| formula | space group | theory | remark | result |
|---|---|---|---|---|
| BaPd₅As₃ | Cmcm, #63 | r2SCAN | - | average Bader volume per Ba atom 26.1 Å^3; average Bader volume per Pd atom 17.8 Å^3; average Bader volume per As atom 18.5 Å^3 |
| Ba2ZnSi2 | C2/m | r2SCAN | metallic, and in good metals electrons carry most of the heat | bulk/shear modulus ratio 1.46; longitudinal speed of sound 3.87 km/s; shear wave velocity 2.32 km/s; average sound velocity 2.57 km/s; Debye temperature θD 250 K; κL,min 0.51 W m⁻¹ K⁻¹ |
| La₈RhPt₅ | I4̄, #82 | r2SCAN | - | number of electrons in occupied 5d states per Pt atom 8.9; band center ε_5d − EF of occupied Pt states -3.65 eV |
| ZnTcF₆ | P3̄1c, #163 | r2SCAN shifted to the HSE06 gap | - | ordinary-ray index of refraction at a wavelength of 589 nm 1.64; n (E ∥ c, λ = 589 nm) 1.66 |